Calculated properties

* Ni6ZnB2 (Immm): r2SCAN meta-GGA Ni 3d PDOS at EF (states/eV/Ni atom) 0.54, Zn 3d PDOS at EF (states/eV/Zn atom) 0.010, B 2p PDOS at EF (states/eV/B atom) 0.20
* BaWTeO5F2 (P21/c): r2SCAN meta-GGA C11 53.3 GPa, C12 29.4 GPa, C13 30.0 GPa, C22 50.3 GPa, C23 44.6 GPa, C33 123 GPa
* MgNb2Rh3 (P4/mmm): r2SCAN meta-GGA absorptive part of the interband relative permittivity at 0.5 eV 88, absorptive part of the interband relative permittivity at 0.75 eV 45, absorptive part of the interband relative permittivity at 1 eV 30, absorptive part of the interband relative permittivity at 1.25 eV 21, absorptive part of the interband relative permittivity at 1.5 eV 24, absorptive part of the interband relative permittivity at 2 eV 30
* SrLaGa (Pnma): r2SCAN meta-GGA average Bader volume of Sr 23.5 Å³, average Bader volume of La 29.8 Å³, average Bader volume of Ga 45.6 Å³
* Sc3P2Se (P6_3/mmc): r2SCAN meta-GGA σ_abs/V for a small spherical nanoparticle in water at λ = 400–700 nm 11 μm²/μm³, σ_abs/V for a small spherical nanoparticle in water at λ = 700–1350 nm 9.6 μm²/μm³
* Ta3C2 (P-3m1): r2SCAN meta-GGA ε′(633 nm) 3.0, imaginary part of the dielectric function at 633 nm 21
* LiAg2SbCl6 (R3): r2SCAN meta-GGA average volume per atom 24.0 Å3/atom
* Ca3Ni2Ga4 (C2/m): r2SCAN meta-GGA absorptive part of the interband relative permittivity at 0.5 eV 62, absorptive part of the interband relative permittivity at 0.75 eV 49, absorptive part of the interband relative permittivity at 1 eV 32, absorptive part of the interband relative permittivity at 1.25 eV 26, absorptive part of the interband relative permittivity at 1.5 eV 23, absorptive part of the interband relative permittivity at 2 eV 18
* PbEu3I8 (P3m1): r²SCAN+rVV10 I 5p electron count per atom (filled states) 5.3, I 5p-band center vs. VBM (occupied states) -3.77 eV
* HfGa7 (Fm-3m): r2SCAN meta-GGA average Bader volume of Hf 15.4 Å³, average Bader volume of Ga 17.7 Å³
* C4H6ON2S2 (P-1): r²SCAN+rVV10 N 2p electron count per atom (filled states) 3.4, N 2p-band center vs. VBM (occupied states) -5.84 eV, S 3p electron count per atom (filled states) 4.1, S 3p-band center vs. VBM (occupied states) -2.72 eV
* Ag2FeI4 (I-42m): r²SCAN+U+rVV10 ab-plane effective electron mass 16 m₀, electron m* (∥ c) 8.4 m₀
* Fr2Na3H5 (C2/m): r2SCAN meta-GGA effective mass of electrons 0.55 m₀
* AlV3O6 (C2): r²SCAN+U theoretical band-gap energy 0.19 eV
* MgHf (P4/nmm): r2SCAN meta-GGA dNN(Hf–Hf) 3.04 Å, dNN(Mg–Mg) 3.06 Å
* LaCuZn2 (F-43m): r2SCAN meta-GGA D(EF) 0.37 per eV per atom